Simulation summary

Q: What does HSE06 give for Sb(Te) (site 1 of 6) in Sn3Ge5Se2Te6 (space group Cm, #8) (1 in 18) (remark: doubtful: it includes the strain energy of another functional's geometry)?
A: The energy of substitution is 0.81 eV.

Q: What does r²SCAN give for CrN (space group I4/m, #87)?
A: The formation energy per atom is -0.41 eV atom⁻¹.
Experiment gives CrN (rock salt (B1), Fm-3m) a formation enthalpy of -28.2 kcal/mol, or -0.611 eV/atom (298 K).

Task: estimate the r2SCAN+rVV10 result for Ir6Al2B (space group Fm-3m, #225).
Answer: N(E) within ~0.2 eV of EF 0.510 states/eV per atom

Task: estimate the PET-OMat-S (machine-learned potential) result for Sb3Te2 (space group R-3m) (remark: doubtful: it relaxed to a cell whose proportions differ from the given one's by over 8%).
Answer: formation energy per atom -0.06 eV atom⁻¹